DFT results

With rev-vdW-DF2, we obtain for the reaction AlI3* → AlI2* + I* on Al-terminated θ-CuAl2(001) precovered with 2.2 dmap per nm² (1.83 nm² cell, dmap: 1-dimethylamino-2-propoxide) (remark: the surface itself rearranges) an Al-I bond length in the transition state (breaking bond) of 3.36 Å, an abs(ν$_{imag}$) at the TS, rigid slab of 78 1/cm, a q$_{Bader}$(ads) at the TS of -1.43 e and a ZPE correction to the forward barrier of -0.02 eV. Calculations on AlI* → Al* + I* on Al/Rh-terminated RhAl(110) with 7.9 P/nm² preadsorbed (simulation cell of 1.01 nm² in the surface plane) with rev-vdW-DF2 (remark: the layer has a lower arrangement that the search missed; the surface itself rearranges; counts from the reactant's rearranged layer; the search may have missed a lower arrangement of the layer) yield an Al-I bond length in the transition state (breaking bond) of 4.03 Å, an abs(ν$_{imag}$) at the TS, rigid slab of 33 1/cm, a q$_{Bader}$(ads) at the TS of 1.36 e and a ZPE correction to the forward barrier of -0.01 eV.